Task: estimate the DFT (r2SCAN) result for PtAgBi (F-43m, no. 216).
Answer: nearest-neighbour Pt–Ag distance 2.80 angstrom and nearest-neighbour Pt–Bi distance 2.80 angstrom

Q: What does r2SCAN+rVV10 give for C19H14O2S3 (P-1, no. 2)?
A: The nearest-neighbour C–H distance is 1.08 angstrom, the nearest-neighbour C–O distance is 1.22 angstrom, the nearest-neighbour C–C distance is 1.38 angstrom and the nearest-neighbour C–S distance is 1.71 angstrom.

Task: estimate the r2SCAN+U result for LiV2O2F3 (Cc, no. 9).
Answer: nearest-neighbour Li–F distance 1.79 angstrom and nearest-neighbour V–O distance 1.90 angstrom

Q: What does r2SCAN+rVV10 give for CsCl-type NH4F?
A: The nearest-neighbour N–H distance is 1.04 angstrom and the nearest-neighbour H–F distance is 1.77 angstrom.

Q: What does DFT (r2SCAN) give for La6MgCo2 (Immm, no. 71)?
A: The nearest-neighbour La–Co distance is 2.44 angstrom, the nearest-neighbour Mg–Co distance is 2.88 angstrom and the nearest-neighbour La–Mg distance is 3.20 angstrom.

Q: What does r2SCAN+U give for MgMn2(PO4)2 (Amm2, no. 38)?
A: The nearest-neighbour P–O distance is 1.50 angstrom, the nearest-neighbour Mg–O distance is 2.00 angstrom and the nearest-neighbour Mn–O distance is 2.06 angstrom.

Task: estimate the DFT (r2SCAN) result for La2ZnGa2 (C2/m, no. 12).
Answer: nearest-neighbour Zn–Ga distance 2.61 angstrom and nearest-neighbour La–Ga distance 3.18 angstrom

Task: estimate the r2SCAN+rVV10 result for Na2PmDyTe4 (P2/m, no. 10).
Answer: nearest-neighbour Dy–Te distance 3.09 angstrom, nearest-neighbour Pm–Te distance 3.14 angstrom and nearest-neighbour Na–Te distance 3.19 angstrom

Q: What does DFT (r2SCAN) give for Ti8FeCu3 (P4/mmm, no. 123)?
A: The nearest-neighbour Ti–Fe distance is 2.55 angstrom and the nearest-neighbour Ti–Cu distance is 2.69 angstrom.

Q: What does r2SCAN+U give for RbBa2Ni2F11 (I4/mmm, no. 139)?
A: The nearest-neighbour Ni–F distance is 1.82 angstrom, the nearest-neighbour Ba–F distance is 2.78 angstrom and the nearest-neighbour Rb–F distance is 3.01 angstrom.

Q: What does DFT (r2SCAN) give for Sr2PtAu (Amm2, no. 38)?
A: The nearest-neighbour Pt–Au distance is 2.86 angstrom, the nearest-neighbour Sr–Pt distance is 3.21 angstrom and the nearest-neighbour Sr–Au distance is 3.22 angstrom.

Task: estimate the DFT (r2SCAN) result for DyZnTl (P6_3/mmc, no. 194).
Answer: nearest-neighbour Zn–Tl distance 2.67 angstrom and nearest-neighbour Dy–Zn distance 3.24 angstrom

Task: estimate the DFT (r2SCAN) result for MgAu2Sn (Cmcm, no. 63).
Answer: nearest-neighbour Mg–Au distance 2.81 angstrom and nearest-neighbour Au–Sn distance 2.85 angstrom

Q: What does DFT (r2SCAN) give for Li4CuPu3Se8 (C2/m, no. 12)?
A: The nearest-neighbour Cu–Se distance is 2.55 angstrom, the nearest-neighbour Li–Se distance is 2.63 angstrom and the nearest-neighbour Pu–Se distance is 2.85 angstrom.

Q: What does r2SCAN+rVV10 give for C20H14CuN10O14S4 (P-1)?
A: The nearest-neighbour C–H distance is 1.08 angstrom, the nearest-neighbour O–N distance is 1.22 angstrom, the nearest-neighbour C–O distance is 1.26 angstrom, the nearest-neighbour C–N distance is 1.30 angstrom, the nearest-neighbour C–C distance is 1.37 angstrom and the nearest-neighbour C–S distance is 1.72 angstrom.

Q: What does r2SCAN+U give for layered LiFeO2 (R-3m)?
A: The nearest-neighbour Fe–O distance is 2.04 angstrom and the nearest-neighbour Li–O distance is 2.15 angstrom.